## SnSi3C4 (space group Amm2), -0.8% uniaxial strain along [100]
GFN1-xTB (tight binding) results
hole mass (harmonic mean over directions): 0.877 m_e
energy relative to the unstrained cell: 0.843 meV/atom
uniaxial stress, positive in tension: -2.886 GPa

## monoclinic Sn₂CO₆ (space group C2, no. 5)
r²SCAN results
hole mass (harmonic mean over directions): 3.247 m_e

## trigonal Mg₃Zn₃S₅Se (space group P3m1, no. 156)
PBEsol+U results
hole mass (harmonic mean over directions): 0.450 m_e

## tetragonal SnSi₂C₃ (space group I4̄m2, no. 119)
revPBE results
hole mass (harmonic mean over directions): 0.442 m_e

## rhombohedral ordered RuGe₀.₇₅Si₀.₂₅ (space group R3, no. 146)
LAK results
remark: doubtful: the gap is so narrow that the bands may be inverted
hole mass (harmonic mean over directions): 1.320 m_e

## cubic ordered ZrCoSb₀.₇₅As₀.₂₅ (space group P4̄3m, no. 215)
GGA-PBE results
hole mass (harmonic mean over directions): 1.394 m_e
shear modulus (Hill average): 77.96 GPa
Young's modulus (Hill average): 196.9 GPa
elastic constant C11: 266.1 GPa
elastic constant C12: 74.26 GPa

## AlSb (space group F-43m), -3% biaxial strain in the (001) plane
LDA results
hole mass (harmonic mean over directions): 0.183 m_e
energy relative to the unstrained cell: 14.46 meV/atom
mean in-plane stress, positive in tension: -2.742 GPa
measured: unstrained AlSb (zincblende, F-43m): hole mass 0.4 m_e (300 K)

## K2NiF4-type Ca2SiO4 (space group I4/mmm), -1% biaxial strain in the (110) plane
LDA results
remark: doubtful
hole mass (harmonic mean over directions): 1.112 m_e

## Mg3Cd4HgSe8 (space group Pm), +2% biaxial strain in the (010) plane, other dimensions held
LDA results
hole mass (harmonic mean over directions): 0.226 m_e
energy relative to the unstrained cell: 7.107 meV/atom
mean in-plane stress, positive in tension: 2.234 GPa

## tetragonal Ba₂TiSnO₆ (space group P4/mmm, no. 123), at 12 gigapascals
r²SCAN results
remark: doubtful
hole mass (harmonic mean over directions): 1.430 m_e

## trigonal ordered Cd₀.₂₅Zn₀.₇₅S (space group P3m1, no. 156), +1.2% uniaxial deformation along [11̄00]
GGA-PBEsol results
hole mass (harmonic mean over directions): 0.466 m_e
energy relative to the unstrained cell: 0.718 meV/atom
uniaxial stress, positive in tension: 0.941 GPa

## ZrTiN2O (space group Cc)
LDA results
hole mass (harmonic mean over directions): 1.438 m_e

## alpha-Ga2O3 (space group R-3c)
r²SCAN results
hole mass (harmonic mean over directions): 1.368 m_e

## orthorhombic YSc₂Al₂N₅ (space group Imm2, no. 44)
GGA-PBEsol results
hole mass (harmonic mean over directions): 0.388 m_e

## hexagonal SiO₂ (space group P6₂22, no. 180), +3% uniaxial deformation along [0001]
TPSS results
remark: doubtful
hole mass (harmonic mean over directions): 2.216 m_e

## RbAgO (space group I4/mmm)
WC results
remark: doubtful
hole mass (harmonic mean over directions): 3.691 m_e

## monoclinic ordered AlTe₀.₂₅Se₀.₆₂₅S₀.₁₂₅ (space group Pm, no. 6), +1.5% uniaxial deformation along [100]
PBE+D3(BJ) results
hole mass (harmonic mean over directions): 0.409 m_e
energy relative to the unstrained cell: 1.358 meV/atom
uniaxial stress, positive in tension: 1.156 GPa

## tetragonal ordered SrHf₀.₅Ti₀.₅O₃ (space group I4/m, no. 87)
LDA results
hole mass (harmonic mean over directions): 1.921 m_e

## trigonal GaB₂N₂P (space group P3m1, no. 156), at 4 gigapascals
GGA-PBEsol results
hole mass (harmonic mean over directions): 0.371 m_e

## monoclinic ordered ScGa₀.₅Al₀.₅O₃ (space group Cm, no. 8)
SCAN results
remark: doubtful
hole mass (harmonic mean over directions): 1.786 m_e

## monoclinic RuAs₄ (space group P2₁/c, no. 14)
r²SCAN results
remark: doubtful: the gap is so narrow that the bands may be inverted
hole mass (harmonic mean over directions): 0.467 m_e

## rhombohedral MgPbSSe (space group R3m, no. 160), biaxially strained by -2.4% in the (112̄0) plane, cell otherwise fixed
LDA results
hole mass (harmonic mean over directions): 0.242 m_e
energy relative to the unstrained cell: 13.52 meV/atom
mean in-plane stress, positive in tension: -4.245 GPa

## rhombohedral Y₃AlO₆ (space group R3, no. 146)
GGA-PBEsol results
remark: doubtful
hole mass (harmonic mean over directions): 2.139 m_e

## CsNaF2 (space group R-3m)
GGA-PBEsol results
remark: doubtful
hole mass (harmonic mean over directions): 2.071 m_e